DFT results

Crystal	Space group	Case	Functional	Result
TiN	P63/mmc	(10-10) surface, 7.6 Å film	PBEsol	average nearest-neighbour interatomic distance 2.049 Å; slab thickness between the outermost nuclei 6.208 Å; shortest interatomic distance d_min 2.011 Å
InGa5AsSb5	Cm, no. 8	-	r2SCAN	formation energy from the elements -0.24 eV/atom
Ti2NbWCo8	Pmm2	neutral Ti vacancy (next to 12 Co, 2 Ti and 2 W), 24-atom cell, from the pure elements	MACE-MPA-0 (machine-learned potential)	E_form 3.47 eV
C11b Hf2Cu (110)	-	film thickness 4.4 Å	LDA	electronic density of states near the Fermi level (within about 0.2 eV) 1.337 states/eV per atom